Calculations on Al3GaP4 (space group P-43m, no. 215) (-0.75% uniaxial strain along [001]) with PET-OMat-S (machine-learned potential) yield an energy relative to the unstrained cell of 0.270 meV/atom and a uniaxial stress, positive in tension of -0.598 GPa.
With MACE-MPA-0+D3(BJ) (machine-learned potential), we obtain for CdI2-type HfSe2 a shear modulus (Hill average) of 25.81 GPa, a Young's modulus (Hill average) of 60.51 GPa, an elastic constant C11 of 113.8 GPa, an elastic constant C12 of 13.48 GPa, an elastic constant C13 of 5.66 GPa and an elastic constant C33 of 38.25 GPa.
With optB88-vdW, we obtain for tetragonal BaTiO3 (space group P4mm) (at 4 GPa) a calculated band gap of 1.76 eV. As measured, BaTiO3 (P4mm) has a band gap of 3.1 eV (undoped, approximate).
With SevenNet-l3i5 (machine-learned potential), we obtain for Mg3ZnO4 (space group Cm) a formation energy of -2.33 eV per atom.